According to rev-vdW-DF2//r2SCAN+rVV10, the reaction SiMe3* → SiMe2* + Me* (further dissociation; following SiMe3(NMe2) → SiMe3* + NMe2*; the grafted Si is bonded to three W of the surface) on uncovered W(110) surface (periodic surface cell, 1.13 nm²) (remark: not checked against measurements) has an energy change of the reaction of 0.05 eV and a reaction energy for forming the product at the most favorable site found of -0.32 eV.

At the rev-vdW-DF2 level, the reaction MoOF4* → MoOF3* + F* on Mo(111) (remark: this method puts whole depositions too far uphill) shows a reaction energy at infinite separation of the adsorbed species of -1.12 eV.

At the rev-vdW-DF2 level, the reaction MoO(OH)Cl* → Mo(OH)Cl* + O* on Mo/N-terminated β-Mo2N(001) (remark: this method puts whole depositions too far uphill) shows a reaction energy at infinite separation of the adsorbed species of 0.67 eV.

At the optB88-vdW//r2SCAN+rVV10 level, the reaction [C2H5S]* + Hf(NMe2)4 → NMe2* + [C2H5S]Hf(NMe2)3 (Hf(NMe2)4 = tetrakis(dimethylamido)hafnium) at a full inhibitor layer of diethyl sulfide (bound by Et2S → C2H5S* + C2H5*; 2.5 per nm²) on bare Ru(0001) (1.57 nm² cell) (remark: not checked against measurements) shows a ΔE, separated reactants → separated products of 1.71 eV.

According to optB88-vdW//rev-vdW-DF2, Si2H6* → 2 SiH3* on Si-terminated NiSi2(111) (remark: not checked against measurements) has a reaction energy at infinite separation of the adsorbed species of -1.03 eV.

At the r2SCAN+rVV10 level, the etch step (*N)2TiF2 + HF(g) → (*N)TiF3 + *NH (HF breaking the Ti-N back bond; once the site has reacted with 1 HF; Ti in place of the reacting Si atom; the site also has a dative bond to *NH2) on β-Si3N4(0001) with NH2 and NH coverages of 6.0 and 6.0 nm⁻² (supercell cross-section 1.50 nm²) (remark: not checked against measurements; other bonds change too) shows a reaction energy E_rxn of product formation at the best site located, referenced to infinitely separated reactants of -1.65 eV.

At the RPBE//r2SCAN+rVV10 level, the etch step HBr(g) → Br (on 2 Zr) + H (on 1 O) (HBr splitting its H-Br bond, starting over Zr and O) on ZrO2(001) (monoclinic, clean surface) (supercell cross-section 1.07 nm²) (remark: not checked against measurements; the surface is metastable, as it has a lower form) shows a product energy relative to the separated reactants of -1.33 eV.

At the RPBE//rev-vdW-DF2 level, AlHI2(ads) → AlI2(ads) + H(ads) on IrAl(110) with mixed Al/Ir termination (remark: this method puts whole depositions too far uphill; a bond is so stretched that an adsorbate may be little more than its pieces) shows a reaction energy at infinite separation of the adsorbed species of -0.09 eV.

At the rev-vdW-DF2 level, the reaction SiCl3F* → SiCl3* + F* on Si-terminated NbSi2(10-12) (remark: not checked against measurements) shows a reaction energy at infinite separation of the adsorbed species of -0.54 eV.

According to rev-vdW-DF2, the reaction OSiO* → SiO* + O* on Si-terminated PtSi(011) (axes b < a < c) (remark: not checked against measurements; the surface itself rearranges) has a reaction energy at infinite separation of the adsorbed species of 1.36 eV.

According to optB88-vdW//r2SCAN+rVV10, the reaction AlMe2(OiPr) → AlMe(OiPr)* + Me* (AlMe2(OiPr) = isopropoxodimethylaluminium) on bare Cu(111) slab (simulation cell cross-section 0.88 nm²) (remark: not checked against measurements) has a reaction energy before product desorption, relative to the separated reactants of -0.99 eV.

At the ωB97M-V//r2SCAN+rVV10 level, the reaction O-H* + Ru(tmm)(CO)3 → O-Ru(CO)3(tmm·H)* (Ru(tmm)(CO)3 = tricarbonyl(trimethylenemethane)ruthenium) at a full inhibitor layer of acetylacetone (enol) (bound by Hacac + OH* → C5H7O2* + H2O; 3.3 per nm²), less one molecule per cell, on amorphous HfO2 with 6.7 OH per nm² (1.19 nm² cell) (remark: not checked against measurements; one patch of a glass that a learned potential made) shows a reaction energy before product desorption, relative to the separated reactants of 0.69 eV.

At the RPBE//rev-vdW-DF2 level, C2H5(ads) → CH3CH(ads) + H(ads) on CoSi2(110) with mixed Co/Si termination (remark: not checked against measurements) shows a reaction energy at infinite separation of the adsorbed species of 0.07 eV.

According to r2SCAN+rVV10, the reaction MoCl5 → MoCl4* + Cl* at a full inhibitor layer of butyl(dimethylamino)dimethylsilane (bound by SiMe2(nBu)(NMe2) + H* → SiC6H15* + C2H7N; 2.7 per nm²), less one molecule per cell, on amorphous Al2O3 with 7.2 OH per 100 Å² of surface (simulation cell cross-section 1.11 nm²) (remark: not checked against measurements; one patch of a glass that a learned potential made; the reference layer relaxed to a lower form; the slab has a lower form) has a reaction energy before product desorption, relative to the separated reactants of -0.84 eV.

According to HSE06-D3(BJ)//r2SCAN+rVV10, the reaction SnH2* → SnH* + H* (decomposition of an adsorbed fragment; the group's H moves to a surface Si atom that is bonded to its site) bridging neighbouring atoms of two dimers in one row (Si and Si) on clean Si(001)-(2×1) apart from the reaction site (periodic surface cell, 2.36 nm²) (remark: not checked against measurements; a state with two lone dangling bonds may have a lower, spin-polarized form) has an energy change of the reaction of -0.41 eV.

At the RPBE//rev-vdW-DF2 level, SiBrI* → SiI* + Br* on the Si/Ti-terminated C54-TiSi2(131) surface (lattice parameters a < b < c) (remark: not checked against measurements; a bond is so stretched that an adsorbate may be little more than its pieces; the surface itself rearranges) shows a reaction energy at infinite separation of the adsorbed species of 0.19 eV.

At the rev-vdW-DF2 level, the reaction MoI2* + H* → MoI* + HI* on Si-terminated hexagonal MoSi2(10-11) (remark: this method puts whole depositions too far uphill) shows a reaction energy at infinite separation of the adsorbed species of 1.44 eV.

At the rev-vdW-DF2 level, the formation of Ir(CH3C(O)CC(CH3)O)(acac)2* + H* from Ir(acac)3* on Ir(211) (acac: acetylacetonate) (remark: this method puts whole depositions too far uphill) shows a reaction energy at infinite separation of the adsorbed species of -1.62 eV.

According to ωB97M-V//r2SCAN+rVV10, the reaction [C4H7O2]* + Ru(tmm)(CO)3 → [C4H7O2]Ru(tmm)(CO)2* + CO (Ru(tmm)(CO)3 = tricarbonyl(trimethylenemethane)ruthenium) at a full inhibitor layer of butanoic acid (bound by nPrCOOH + OH* → C4H7O2* + H2O; 3.4 per nm²), less one molecule per cell, on amorphous SiO2 with 4.1 OH per nm² (1.45 nm² cell) (remark: not checked against measurements; one patch of a glass that a learned potential made; the separated products may be too high; the slab has a lower form) has a ΔE, separated reactants → separated products of 0.65 eV.

At the rev-vdW-DF2 level, the reaction Al(CH3CH(CH3)O)Cl2* → AlCl2* + CH3CH(CH3)O* on Al-terminated Al3Ti(110) (remark: this method puts whole depositions too far uphill) shows a reaction energy at infinite separation of the adsorbed species of 0.50 eV.

According to rev-vdW-DF2//r2SCAN+rVV10, the reaction SiH2Cl* → SiH2* + Cl* (decomposition of an adsorbed fragment; the group's Cl moves to a surface Si atom that is three or more bonds from its site, and its Si atom bonds to a surface Si atom that is two bonds from its site) at the two atoms of one dimer (Si-SiH2Cl and Si-Cl) on otherwise clean Si(001)-(2×1) with one subsurface Ge atom directly below the reaction site (periodic surface cell, 2.36 nm²) (remark: not checked against measurements; a state with two lone dangling bonds may have a lower, spin-polarized form) has an energy change of the reaction of -0.42 eV.

According to r2SCAN+rVV10, the reaction O-H* + Ru(EtCp)2 → O-Ru(EtCp)* + EtCpH (Ru(EtCp)2 = bis(ethylcyclopentadienyl)ruthenium) at a full inhibitor layer of acetic acid (bound by AcOH + OH* → C2H3O2* + H2O; 3.4 per nm²) on a-WO3 surface (4.1 OH nm⁻²) representing the native oxide of tungsten (simulation cell cross-section 1.46 nm²) (remark: not checked against measurements; one patch of a glass that a learned potential made) has a reaction energy before product desorption, relative to the separated reactants of 0.46 eV and a ΔE, separated reactants → separated products of 0.73 eV.

At the rev-vdW-DF2 level, Ti(NH3)I4(ads) → Ti(NH2)I4(ads) + H(ads) on TiN(100) with mixed N/Ti termination (remark: this method puts whole depositions too far uphill) shows a reaction energy at infinite separation of the adsorbed species of 0.78 eV.

At the r2SCAN+rVV10//rev-vdW-DF2 level, SiClF3_ads → SiClF2_ads + F_ads on silicon-terminated tetragonal WSi2(112) (remark: not checked against measurements) shows a reaction energy at infinite separation of the adsorbed species of -1.19 eV.

According to rev-vdW-DF2, the reaction Ni(CH2CHCH)(Cp)* → Ni(Cp)* + CH2CHCH* on Al/Ni-terminated NiAl(110) (remark: this method puts whole depositions too far uphill) has a reaction energy at infinite separation of the adsorbed species of -0.26 eV.

According to rev-vdW-DF2, the surface step CH2CO* + O* → CHCO* + OH* on the (111) face of platinum (remark: not checked against measurements) has a reaction energy at infinite separation of the adsorbed species of -0.03 eV.

At the r2SCAN+rVV10//rev-vdW-DF2 level, the elementary step SiHN(CH3)2* → SiN(CH3)2* + H* on the Si-terminated (210) surface of TiSi (cell with b < c < a) (remark: not checked against measurements) shows a reaction energy at infinite separation of the adsorbed species of 0.21 eV.

According to HSE06-D3(BJ)//r2SCAN+rVV10, the reaction Sn (adatom) + Ga (top layer) → Sn (top layer) + Ga (adatom) (an adatom's exchange into the top layer) on clean GaSb (110) facet (periodic surface cell, 1.58 nm²) (remark: not checked against measurements) has an energy change of the reaction of -0.13 eV.

At the optB88-vdW//rev-vdW-DF2 level, the reaction SiH3Br* → SiH3* + Br* on Si-terminated Mo5Si3(110) (remark: not checked against measurements) shows a reaction energy at infinite separation of the adsorbed species of -1.09 eV.

At the RPBE//rev-vdW-DF2 level, the reaction Al(CH3)ClF* → Al(CH3)Cl* + F* on Al-terminated γ-TiAl(110) (remark: this method puts whole depositions too far uphill) shows a reaction energy at infinite separation of the adsorbed species of 0.41 eV.

At the optB88-vdW//rev-vdW-DF2 level, O2(ads) → 2 O(ads) on Rh(111) covered with 2.0 CH2CHCH2 nm⁻² (cell cross-section 1.01 nm^2) (remark: not checked against measurements) shows a reaction energy at infinite separation of the adsorbed species of -2.67 eV.

According to RPBE//rev-vdW-DF2, CoH(PF3)4(ads) → Co(PF3)4(ads) + H(ads) on CoAl(110) with mixed Al/Co termination (remark: this method puts whole depositions too far uphill) has a reaction energy at infinite separation of the adsorbed species of -0.24 eV.